{"compound": "TaBr5 on α-cristobalite SiO2(101) with 4.9 single silanols per nm²", "system": "coverage 0.61 per nm², intact", "method": "r2SCAN+rVV10", "shortest bond from adsorbate Ta to surface O [Å]": 2.33, "shortest hydrogen bond (O-H···Br, from the surface's H to the acceptor) [Å]": 2.48, "largest change in Br-Ta bond length on adsorption [Å]": -0.074}